Ta$_3$AsSe$_3$ (space group P6$_3$/m, hexagonal) by r2SCAN meta-GGA => shear modulus 51.8 GPa, Young's modulus 131 GPa, Poisson ratio 0.27, density 9.47 g/cm³, hydrostatic bulk modulus 90.6 GPa, universal anisotropy index 0.79
NbAu$_3$Zn$_2$ (space group P4/mmm, tetragonal) by r2SCAN meta-GGA => shear modulus 37.5 GPa, Young's modulus 104 GPa, Poisson ratio 0.39, density 13.9 g/cm³, hydrostatic bulk modulus 152 GPa, universal anisotropy index 2.4
C$_{14}$H$_{14}$CoN$_8$O$_2$ (space group P2$_1$/c, monoclinic) by r²SCAN+rVV10 => shear modulus 8.2 GPa, Young's modulus 21.0 GPa, Poisson ratio 0.28, density 1.72 g/cm³, hydrostatic bulk modulus 14.3 GPa, universal anisotropy index 3.0
NiV$_2$(PO$_4$)$_3$ (space group P$\bar{1}$, triclinic) by r²SCAN+U => shear modulus 59.0 GPa, Young's modulus 157 GPa, Poisson ratio 0.33, density 3.48 g/cm³, hydrostatic bulk modulus 149 GPa, universal anisotropy index 0.27
TiNb$_{10}$ (space group C2/m, monoclinic) by r2SCAN meta-GGA => shear modulus 24.8 GPa, Young's modulus 70.9 GPa, Poisson ratio 0.43, density 8.22 g/cm³, hydrostatic bulk modulus 168 GPa, universal anisotropy index 2.8
NbW$_2$Mo$_5$ (space group I4/mmm, tetragonal) by r2SCAN meta-GGA => shear modulus 126 GPa, Young's modulus 326 GPa, Poisson ratio 0.30, density 12.2 g/cm³, hydrostatic bulk modulus 272 GPa, universal anisotropy index 0.21
Ag$_3$(NO$_3$)$_2$(N$_3$) (space group Cmc2$_1$, orthorhombic) by r2SCAN meta-GGA => shear modulus 7.8 GPa, Young's modulus 21.9 GPa, Poisson ratio 0.40, density 4.53 g/cm³, hydrostatic bulk modulus 31.4 GPa, universal anisotropy index 3.3
BaIrGe (space group P4/nmm, tetragonal) by r²SCAN+rVV10 => shear modulus 22.7 GPa, Young's modulus 55.6 GPa, Poisson ratio 0.23, density 7.89 g/cm³, hydrostatic bulk modulus 24.2 GPa, universal anisotropy index 5.4
Ca$_3$Ag$_3$Zn$_8$ (space group Immm, orthorhombic) by r2SCAN meta-GGA => shear modulus 27.7 GPa, Young's modulus 72.7 GPa, Poisson ratio 0.31, density 6.08 g/cm³, hydrostatic bulk modulus 64.9 GPa, universal anisotropy index 0.32
Mg$_2$PSe (space group R3m, rhombohedral) by r2SCAN meta-GGA => shear modulus 38.8 GPa, Young's modulus 97.6 GPa, Poisson ratio 0.26, density 3.35 g/cm³, hydrostatic bulk modulus 67.4 GPa, universal anisotropy index 0.44
PdAuZn (space group Cm, monoclinic) by r2SCAN meta-GGA => shear modulus 43.9 GPa, Young's modulus 120 GPa, Poisson ratio 0.37, density 13.3 g/cm³, hydrostatic bulk modulus 154 GPa, universal anisotropy index 1.1
hR3-CaSi$_2$ by r2SCAN meta-GGA => shear modulus 50.9 GPa, Young's modulus 122 GPa, Poisson ratio 0.20, density 2.38 g/cm³, hydrostatic bulk modulus 66.7 GPa, universal anisotropy index 0.07 [observed: CaSi2 (C12, R-3m): density 2.5 g/cm³]
Ta2Mn (space group I4/mmm) by r2SCAN meta-GGA => shear modulus 111 GPa, Young's modulus 287 GPa, Poisson ratio 0.30, density 14.9 g/cm³, hydrostatic bulk modulus 236 GPa, universal anisotropy index 0.16
Ti$_5$In$_2$ (space group C2/m, monoclinic) by r2SCAN meta-GGA => shear modulus 45.9 GPa, Young's modulus 120 GPa, Poisson ratio 0.30, density 6.03 g/cm³, hydrostatic bulk modulus 101 GPa, universal anisotropy index 4.3
V$_3$Cu (space group Cmmm, orthorhombic) by r2SCAN meta-GGA => shear modulus 59.5 GPa, Young's modulus 161 GPa, Poisson ratio 0.35, density 7.04 g/cm³, hydrostatic bulk modulus 185 GPa, universal anisotropy index 0.64
Y$_3$ZnAl$_3$Ge$_2$ (space group P$\bar{6}$2m, hexagonal) by r2SCAN meta-GGA => shear modulus 52.0 GPa, Young's modulus 130 GPa, Poisson ratio 0.25, density 5.16 g/cm³, hydrostatic bulk modulus 85.7 GPa, universal anisotropy index 0.43
BiAuOSe (space group P2$_1$, monoclinic) by r2SCAN meta-GGA => shear modulus 11.8 GPa, Young's modulus 29.5 GPa, Poisson ratio 0.25, density 9.20 g/cm³, hydrostatic bulk modulus 15.4 GPa, universal anisotropy index 8.5
SrGe$_3$Se$_4$ (space group Pm, monoclinic) by r²SCAN+rVV10 => shear modulus 23.3 GPa, Young's modulus 58.1 GPa, Poisson ratio 0.25, density 5.24 g/cm³, hydrostatic bulk modulus 37.6 GPa, universal anisotropy index 1.2
C$_{12}$H$_{17}$NO$_3$S (space group P$\bar{1}$, triclinic) by r²SCAN+rVV10 => shear modulus 6.5 GPa, Young's modulus 16.7 GPa, Poisson ratio 0.28, density 1.41 g/cm³, hydrostatic bulk modulus 11.8 GPa, universal anisotropy index 1.4
MgZr$_3$Co$_4$ (space group R$\bar{3}$m, rhombohedral) by r2SCAN meta-GGA => shear modulus 72.9 GPa, Young's modulus 184 GPa, Poisson ratio 0.26, density 7.06 g/cm³, hydrostatic bulk modulus 128 GPa, universal anisotropy index 0.01
Au$_5$Zn$_3$ (space group Cmmm, orthorhombic) by r2SCAN meta-GGA => shear modulus 25.8 GPa, Young's modulus 72.9 GPa, Poisson ratio 0.41, density 15.1 g/cm³, hydrostatic bulk modulus 137 GPa, universal anisotropy index 1.5
BaMg$_9$Pt$_2$ (space group I4$_1$/amd, tetragonal) by r2SCAN meta-GGA => shear modulus 20.1 GPa, Young's modulus 52.9 GPa, Poisson ratio 0.32, density 4.62 g/cm³, hydrostatic bulk modulus 48.2 GPa, universal anisotropy index 0.39
Sr$_2$TmReO$_6$ (space group Fm$\bar{3}$m, cubic) by r2SCAN meta-GGA => shear modulus 69.7 GPa, Young's modulus 183 GPa, Poisson ratio 0.31, density 7.55 g/cm³, hydrostatic bulk modulus 165 GPa, universal anisotropy index 0.68
As2Pd2Sm (space group I4/mmm) by r2SCAN meta-GGA => shear modulus 34.2 GPa, Young's modulus 93.4 GPa, Poisson ratio 0.37, density 9.08 g/cm³, hydrostatic bulk modulus 116 GPa, universal anisotropy index 0.26